First-principles data

Compound, Symmetry, System, Functional, Remark, Substitution energy [eV]
C, Fd-3m, "N substituting for C, 1 in 54", PBE, -, 4.40
Mo4S5Te3, P3m1, "P substituting for S (site 1 of 5), 1 in 20", r2SCAN, doubtful: it includes the strain energy of another functional's geometry, 1.47
In₃Al₂P₅, Cm, "Sb replacing P (site 4 of 5), 1-in-15 replacement", MS2, doubtful: it includes the strain energy of another functional's geometry, 1.15
Ti₂N₂ClBr, R3m, "S replacing Cl, 1-in-4 replacement", PBE+D3(BJ), -, 2.17
Li₂PdAl, F4̄3m, "Ge replacing Al, 1-in-8 replacement", vdW-DF-cx, doubtful: it includes the strain energy of another functional's geometry, -0.32
Cd₂STe, P4̄m2, "As replacing Te, 1-in-8 replacement", PW91, doubtful: it includes the strain energy of another functional's geometry, 1.38
ZrSnS₂Se₂, Pm, "P replacing Se (next to 2 Sn and 1 Zr), 1-in-8 replacement", PBE+D3(BJ), -, 1.72
Zn₂C, Pnnm, "Pt replacing Zn, 1-in-16 replacement", PBEsol, -, 0.36